First-principles data

Crystal, Space group, System, Functional, Remark, Result
Al4 C6 Hf3, #166, -, DFT-r2SCAN, -, ρ 7.69 g cm⁻³; E_compound − E_competing phases 20 meV/atom; E_coh 6.73 eV/atom; DOS at the Fermi level 0.14 per eV per atom
Hf2 Hg1 Mo1, #123, (001) surface, the study of adsorption in HSE06+D4 (starting from r2SCAN's structures), -, H adsorption energy (HSE06+D4) -1.02 eV
U2Pt3Al, P63/mmc, -, DFT-r2SCAN, -, E_f -0.94 eV/atom
ordered MgTe0.75Se0.25, #31, (230) surface, r2SCAN+rVV10, -, surface energy γ 0.47 J/m²
La2NiSb2, P63/mmc, -, DFT-r2SCAN, -, average vacancy-set energy 2.01 eV
Ag4 Ba1 Ga2, #139, -, DFT-r2SCAN, -, ρ 8.09 g cm⁻³; E_compound − E_competing phases 138 meV/atom; E_coh 2.86 eV/atom; DOS at the Fermi level 0.41 per eV per atom
CuVO3, C2/c, -, r2SCAN+U, with most of the surface rearranged, Wulff-averaged surface energy 0.38 J/m²; area fraction of the dominant facet family in the Wulff shape 41 %; flatness of the crystal's equilibrium form 1.31; elongation of the Wulff polyhedron 1.15; formation energy of a 5 nm nanoparticle -1.733 eV/atom
As2 O1 Zr6, #12, point defect Co_i, DFT-r2SCAN, -, Eb of one added Co atom -1.12 eV; lattice volume expansion due to a single cobalt interstitial 14.6 Å^3; change in total cell magnetisation on addition of one cobalt atom 0.00 μ_B
Al1 Ni4, #123, -, r2SCAN+rVV10, -, total magnetic moment per atom 0.34 Bohr magnetons per atom
Ca1 F8 Hf1 Li2, #82, -, DFT-r2SCAN, -, compression modulus 83 GPa
Cd2 Li5 Sr3, #127, -, r2SCAN+rVV10, -, volume 29.8 A^3/atom
Al36 C1 Co12, #8, without spin polarization, DFT-r2SCAN, -, E_f -0.30 eV/atom
Cu7 S20 Ti10, #8, -, r2SCAN+rVV10, -, E_f -1.25 eV/atom
Ni4Be3Ge, P4/mmm, "(001) surface, no spin", r2SCAN+rVV10, -, surface energy γ 2.20 J/m²
Ni3Pt13, Amm2, -, DFT-r2SCAN, -, largest site-resolved magnetic moment 1.16 μ_B; Js 0.34 T; magnitude of the spin polarization at the Fermi level 41 %; ferromagnetic stabilization energy relative to the lowest competing magnetic order 7 meV per magnetic atom
Ge1 K1 N1 O1, #29, -, "derived from HSE06, and from the study of self-trapping (r2SCAN, with the carrier's self-interaction removed), with any spin-orbit correction", -, calculated separation of the self-trapped hole level from the CBM (any SOC correction included in the gap) 3.22 eV
Hg1 Lu2 Ni2, #65, -, DFT-r2SCAN, -, E_f -0.50 eV/atom
zinc blende Ge0.5Si0.5, -, "neutral point defect V_Si, Si-rich conditions", DFT-r2SCAN, -, formation energy E_f 3.15 eV
D019 trititanium aluminide, -, (30-31) surface, DFT-r2SCAN, -, surface energy γ 2.19 J/m²
O4 Ti1 V1, #20, -, DFT-HSE06, -, E_f -2.88 eV/atom
B3 Ir3 Ni1, #148, -, DFT-r2SCAN, -, E_f -0.22 eV/atom
Co1 In3, #136, -, DFT-r2SCAN, -, ρ 8.17 g cm⁻³; E_coh 2.99 eV/atom; DOS at the Fermi level 0.23 per eV per atom
Ga4 Sb2 Sn1 Te1, #121, -, r2SCAN+rVV10, -, elongation of the Wulff polyhedron 1.027; flatness of the crystal's equilibrium form 1; area fraction of the dominant facet family in the Wulff shape 34 %; Wulff-averaged surface energy 0.69 J/m²; formation energy of a 5 nm nanoparticle -0.030 eV/atom; sphericity (Wulff construction) 0.96
rubidium aluminate (RbAlO2), #227, -, DD-r2SCANH with spin-orbit coupling, -, calculated bandgap energy 7.44 eV